Simulation summary

* Fr₄SnPo₂Se (Cm, #8): r2SCAN+rVV10 V/N 53.2 Å3/atom
* CsLu₂F₇ (R3̄m, #166): DFT-r2SCAN magnetization M 0.00 μ_B/atom